* monoclinic Se2I (C2/m, #12): PET-OMat-S+D3(BJ) (machine-learned potential) Hill shear modulus 9.46 GPa, Young's modulus (Voigt–Reuss–Hill average) 24.33 GPa, isotropic Poisson ratio (VRH) 0.286
* tetragonal Rb3FeO4 (I4/mmm, #139): r²SCAN ΔH_f -1.40 eV per atom